Q: What does r2SCAN+rVV10//rev-vdW-DF2 give for the (111) surface of PtSi (Pnma, no. 62) (outer planes as cut: Pt/Si/Si/Pt at depths of 0.0/0.1/0.2/0.3 Å, axes: 5.7 × 3.6 × 6.0 Å) (remark: not checked against measurements)?
A: The vacuum work function is 4.9 eV.
Measurements on PtSi (Pnma) find a work function of 4.97 eV.

Q: What does rev-vdW-DF2 with spin-orbit coupling give for an antiparallel bilayer of boron phosphide on WS2 in AbA Ba stacking (sites lettered from the bottom, anions in capitals, strained to a common lattice) (remark: not checked against measurements)?
A: The VB edge position at K relative to E_vac on the upper side is -5.299 eV, the projected weight of the highest-energy valence band state on layer 1 from the bottom is 1 %, the projected weight of the highest-energy valence band state on layer 2 from the bottom is 99 %, the vacuum-aligned CBM at K (top-side vacuum reference) is -4.363 eV, the contribution of layer 1 from the bottom to the conduction band minimum is 8 % and the contribution of layer 2 from the bottom to the conduction band minimum is 92 %.

Task: estimate the PBEsol on HSE06 geometries result for Pt on a lattice site neighboring an interstitial F atom (Pt_{Si}–F_{i}) in diamond cubic Si (charge 0, spin 1/2, about Cs symmetry, nucleus: Si with 4 Si at 2.36 Å, 5.93 Å from the atom with the most spin, mean of 2 alike) (remark: not a gapped ground state in this method; sensitive to the k-mesh).
Answer: site spin magnetisation (Voronoi-cell integration) 0.026 electrons

Q: What does r2SCAN+rVV10//rev-vdW-DF2 give for Si-terminated MnP-type RhSi(011) with an adlayer of CO (axes b < a < c) (1.58 nm² cell) (remark: not checked against measurements)?
A: The average adsorption energy per adsorbate at a coverage of 0.6 nm⁻² (negative if bound) is -1.32 eV, the average adsorption energy per adsorbate at a coverage of 2.5 nm⁻² (negative if bound) is -1.32 eV, the average adsorption energy per adsorbate at a coverage of 5.1 nm⁻² (negative if bound) is -1.33 eV, the average adsorption energy per adsorbate at a coverage of 10.1 nm⁻² (negative if bound) is -1.04 eV, the average adsorption energy per adsorbate at a coverage of 10.7 nm⁻² (negative if bound) is -0.97 eV and the average adsorption energy per adsorbate at a coverage of 11.4 nm⁻² (negative if bound) is -0.90 eV.

Task: estimate the r²SCAN result for Ir2P (Fm-3m, no. 225) (remark: not checked against measurements; the lattice has imaginary phonons at 295 K in one or more functionals).
Answer: combined area of the spin-up and spin-down Fermi surfaces 33.3 Å⁻², vF (Fermi-surface average) 11.8 ×10⁵ m/s and N(EF) 0.251 states/(eV atom)

Q: What does PBE0-D3(BJ)//ωB97X-D3(BJ) give for the gas-phase bond fission of SiF2Br yielding SiF2 + Br (remark: not checked against measurements)?
A: The BDE at 0 K is 2.12 eV.

Q: What does rev-vdW-DF2 give for AlFI on the Al/Co-terminated (110) surface of CoAl (remark: a bond is so stretched that an adsorbate may be little more than its pieces; some starts fell apart, so it may be short-lived)?
A: The smallest bond length between Al of the adsorbate and Co of the surface is 2.23 angstrom, the minimum Al(ads)-Al(surf) bond distance is 2.81 angstrom, the smallest bond length between I of the adsorbate and Co of the surface is 2.57 angstrom, the smallest bond length between I of the adsorbate and Al of the surface is 3.04 angstrom and the d_Al–F of the adsorbed species is 1.66 angstrom.

Task: estimate the PBEsol ΔSCF on r2SCAN+rVV10 geometries result for a B atom (in BH; bonded to H, and to 3 Ir of the surface) of reacted BH3 (split into BH (on Ir) and 2 × H (on Ir)) on pristine iridium (111) substrate (coverage 0.98 per nm²) (remark: not checked against measurements; other products may be lower).
Answer: B 1s binding energy shift relative to B bonded to 3 H in gas-phase BH3, with the work function of the adsorbate-free surface added -3.80 eV

Task: estimate the rev-vdW-DF2 result for C2H5 adsorbed on Si-terminated tetragonal MoSi2(112).
Answer: sum of net atomic Bader charges over the adsorbate -0.61 e, ΔΦ (after minus before adsorption) at one adsorbate per 1.24 nm² -0.18 eV and highest adsorbate normal-mode frequency (harmonic approximation) 2996 cm^-1

Task: estimate the r²SCAN result for a Zn atom (neighbours O at 1.91, 1.94, 1.97 and 2.07 Å; nearest metal Zn at 2.81 Å; 4.31 Å from the defect) at an O vacancy (charge +1; the missing O was bonded to 2 Ga and 1 Zn; nearest metals Ga at 1.7 Å, Zn at 2.9 Å, Ga at 3.0 Å, Ga at 3.1 Å and Ga at 3.3 Å) in amorphous InGaZnO_x (In/Ga/Zn molar ratio 1/3/2) (remark: not checked against measurements; a learned potential made the glass; the isotropic part lacks core polarization; this form is never the stable one in HSE06).
Answer: isotropic HFCC of ⁶⁷Zn 11.7 MHz, ⁶⁷Zn hyperfine principal value (smallest in magnitude) 11.0 MHz, principal ⁶⁷Zn hyperfine coupling constant of intermediate magnitude 11.4 MHz and largest-magnitude principal component of the zinc-67 hyperfine interaction 12.8 MHz

Task: estimate the PBE0-D3(BJ)/SMD//B3LYP-D4 result for the Si–N bond-breaking reaction between OH⁻ and a cluster mimicking silicon nitride (Si(OH)3-NHSi(OH)3) under aqueous conditions (3 further explicit waters, etchant at 1 mol/L, associative path) (remark: this method missed its lab check; the change with temperature is unreliable; ωB97M-V's Si-N barriers are far below those from measured etch rates).
Answer: base-10 logarithm of the per-bond Eyring rate in s⁻¹ at 80 °C and an etchant concentration of 1 mol L⁻¹ 5.1

Task: estimate the r²SCAN result for Pd5B2 (C2/c, no. 15) (r2SCAN structure, axes b < c < a).
Answer: ρλ (constant λ, from direction-averaged σ) 15.1 ×10⁻¹⁶ Ω m²

Q: What does ωB97X-D3(BJ) give for gaseous SnF(OH)2 (name: fluorodihydroxotin)?
A: The Hirshfeld charge of the tin atom is 0.68 e, the Hirshfeld charge of the fluorine atom is -0.31 e, the Hirshfeld charge per hydroxo ligand is -0.18 e, the net Hirshfeld spin population at the Sn site is 0.61, the net Hirshfeld spin population at the F site is 0.08 and the spin population of each hydroxido ligand (Hirshfeld) is 0.16.

Q: What does LAK give for Nb3Au2 (I4/mmm, no. 139) (r2SCAN structure)?
A: The a-axis ρ₀λ figure of merit in the constant-mean-free-path approximation is 11.0 ×10⁻¹⁶ Ω m², the resistivity–mean free path product for transport along c, constant-λ approximation is 17.1 ×10⁻¹⁶ Ω m² and the ρλ (constant λ, from direction-averaged σ) is 12.4 ×10⁻¹⁶ Ω m².

Q: What does r²SCAN give for a Mn-on-Si substitution (Mn_{Si}) in 4H-SiC (on the hexagonal site of Si, net spin 2 μB at charge +1 and 3 μB at charge 0) (remark: such energies were too low in their lab check)?
A: The vertical luminescence energy for conduction-band electron capture, initial defect charge +1 is 1.25 eV, the vertical absorption energy for exciting an electron from the defect at charge 0 to the conduction band is 1.96 eV, the vertical emission energy for radiative hole capture at charge state 0 is 0.65 eV and the optical ionization energy (vertical) for hole detrapping from charge +1 is 1.35 eV.

Task: estimate the ωB97X-D3(BJ) result for gaseous BCpCl2 (name: dichloro(cyclopentadienyl)borane).
Answer: E_ZPE 2.477 eV

Q: What does scalar-relativistic MP2 give for a two-atom system of uncharged Cs and Lu in free space (lowest electronic state found, relative to the separate atoms) (remark: not checked against measurements)?
A: The interaction energy ΔE_int at 0.4 Å is 8385.1 eV, the interaction energy ΔE_int at 0.7 Å is 1273.8 eV, the interaction energy ΔE_int at 0.8 Å is 753.0 eV, the interaction energy ΔE_int at 0.9 Å is 468.2 eV, the interaction energy ΔE_int at 1 Å is 303.0 eV and the interaction energy ΔE_int at 1.1 Å is 200.3 eV.

Q: What does HSE06 on r2SCAN geometries give for a Ga atom (bonded to 4 O; 2.96 Å from the defect) at an O vacancy holding one H (charge +1; as H on metal; the missing O was bonded to 2 In and 1 Ga; nearest metals In at 2.0 Å, Ga at 2.0 Å, In at 2.1 Å, Ga at 3.0 Å and In at 3.5 Å) in low-density amorphous structure of InGaZnO4 at 5.24 grams per cubic centimetre (remark: such values missed their lab check; a learned potential made the glass)?
A: The NQCC C_Q for Ga-71 is 16.4 MHz.

Q: What does LAK on r2SCAN geometries give for an O atom (bonded to 3 In and 1 Zn; 2.22 Å from the defect) at an O vacancy (charge +2; the missing O was bonded to 3 In; nearest metals In at 2.3 Å, In at 2.5 Å, In at 3.0 Å, In at 3.2 Å and In at 3.5 Å) in amorphous InGaZnO_x (In/Ga/Zn molar ratio 10/1/1) (remark: such values missed their lab check; a learned potential made the glass)?
A: The ¹⁷O QCC (C_Q) is 2.67 MHz.

Q: What does r²SCAN give for a B-on-Si substitution neighboring a P-on-Si substitution (B_{Si}–P_{Si}) in low quartz (SiO2) (charge +1, C1 symmetry, local vibrational mode: the 2nd highest of 2, in a phonon gap) (remark: its lab check passed, but had no case like this)?
A: The harmonic vibrational frequency shift on substituting ¹⁰B for the defect's ¹¹B is 3.1 cm^-1 and the change in harmonic vibrational frequency on ¹⁸O labelling of one ¹⁶O lying 1.45 Å from the B of the defect is -35.8 cm^-1.

Q: What does B2GP-PLYP-D3(BJ)//ωB97X-D3(BJ) give for the reaction CuCl(OH2)(g) + e⁻ → CuCl⁻(g) + H2O(g) (remark: not checked against measurements)?
A: The reaction threshold energy from thermochemistry at 0 K is -0.10 eV.

Q: What does optB88-vdW//rev-vdW-DF2 give for SiH3 adsorbed on W(110) (1.14 nm² cell) (remark: lies above a mixture of thinner and denser layers in rev-vdW-DF2)?
A: The mean formation energy per adsorbate at 1.8 per nm², against SiH4(g) and H2(g) is -2.21 eV and the mean formation energy per adsorbate at 2.6 per nm², against SiH4(g) and H2(g) is -2.20 eV.

Q: What does RPBE + dilute-defect thermodynamics give for CoSi (P2_13, no. 198) (0.2 at.% excess Si) (remark: the same calculation in r2SCAN missed its lab check on diffusion in compounds)?
A: The sum of effective vacancy formation energy and migration energy for diffusion via Co vacancies at 300 °C is 3.05 eV, the sum of effective vacancy formation energy and migration energy for diffusion via Si vacancies at 300 °C is 3.60 eV, the Q_eff (300 °C, Co antisite-vacancy pair, formation + migration) is 6.98 eV, the Q_eff (300 °C, Si antisite-vacancy pair, formation + migration) is 4.35 eV, the effective activation energy for diffusion via the Co interstitial at 300 °C (formation + migration) is 6.42 eV and the effective activation energy for diffusion via the Si interstitial at 300 °C (formation + migration) is 5.37 eV.

Q: What does RPBE//r2SCAN+rVV10 give for the reaction CF3C2H4SH → C3H4F3S* + H* (by C-H scission) on clean (111) surface of copper (0.88 nm² cell) (remark: r2SCAN+rVV10 missed its lab check on barriers)?
A: The energy barrier with respect to the adsorbed state is 1.90 eV and the transition-state energy relative to the separated reactants is 2.11 eV.